monoclinic K$_{2}$InGaSn$_{4}$ intermetallic (Cc, no. 9) | r2SCAN+rVV10 | K$_{0}$: 38 GPa
orthorhombic InSbSe$_{3}$ (Pnma, no. 62) | r2SCAN+rVV10 | K$_{0}$: 30 GPa